Calculated properties

| Crystal | Space group | Functional | Remark | Bulk modulus [GPa] |
|---|---|---|---|---|
| SrLaPt2P2 | P-3m1 | PET-OMAD-S (machine-learned potential) | - | 97 |
| tetragonal Ru$_2$CoAl$_3$ | #123 | HSE12 | - | 214 |
| half-Heusler VCoSn | #216 | DFT-r2SCAN | - | 163 |
| orthorhombic Sr$_2$Fe$_3$O$_5$ | #65 | DFT-PBEsol | doubtful | 98 |
| Sc2HfS4 | Cmmm | SevenNet-0 (machine-learned potential) | - | 68 |
| monoclinic K$_2$CdThTeS$_3$ | #6 | PET-MAD-S 1.6+D3(BJ) (machine-learned potential) | - | 35 |
| tetragonal Lu$_4$CNO$_2$ | #139 | MACE-MPA-0 (machine-learned potential) | - | 153 |
| rhombohedral Mo$_4$Rh | #166 | DFT-PBEsol | - | 272 |